Crystal; Space group; Case; Theory; Remark; Result
trigonal Co₅FePd₂; P3m1, no. 156; -; MACE-MPA-0 (machine-learned potential); -; bulk elastic modulus 172 GPa
TiVSn2S8; P2/m; sheet, 2 layers; r2SCAN+D3(BJ); -; magnetic moment per atom 0.08 Bohr magnetons per atom
cubic GaIn₃Se₄; Pm3̄m, no. 221; -; HISS; doubtful; excess enthalpy over a mechanical mixture of Fm3̄m InSe and Fm3̄m GaSe 6.771 meV per atom
Gd3InO6; R-3; Tl substituting for In (site 2 of 2), 1 in 4; r²SCAN; -; ΔE_sub 2.72 eV
cubic MgS₈V₄; F4̄3m, no. 216; -; r²SCAN; -; largest atomic spin magnetic moment 1.491 μB
trigonal AuCu₃Sn₄; P3̄m1, no. 164; (101̄0) surface plane, 3.6 Å film; GGA-PBEsol; -; specific surface energy 0.74 J m-2
InSeTl; -; slab cut parallel to the (100) plane, about 11 Å thick (on the ordered crystal's own axes), with K for the outermost Tl; HSE; -; calculated band gap 0.61 eV
tetragonal F₃Li₂Rb; I4/mmm, no. 139; -; r2SCAN+D3(BJ)-ATM; -; volume 11.9 Å³ per atom
tetragonal Au₂Ti; I4/mmm, no. 139; Mg replacing Au, 25% Mg; r²SCAN; doubtful: the cells may differ in a second way, such as a distortion that only some of them made, so their differences needn't come from the stated change; "density of electronic states g(E) within roughly 0.4 eV on either side of the Fermi level 0.523 states/eV per atom; spin polarisation of the electronic states near the Fermi level 45.76 %; M_tot per cell 1.93 μB; largest atomic spin magnetic moment 0.988 μB"
LiPoO2Br; P21/m; (001) surface, 14.3 Å film; HISS; -; calculated band gap 3.19 eV
tetragonal BIn₂Sb₃; I4̄m2, no. 119; (100) surface plane, 4.2 Å film; HSEsol; -; calculated band gap 0.60 eV
tetragonal Al₄InP₅; I4̄, no. 82; O replacing P (next to 4 Al), 1 in 15; HSE; -; "calculated largest Eg near the Fermi energy 1.605 eV; M_tot per cell 1 μB; largest atomic spin magnetic moment 0.030 μB"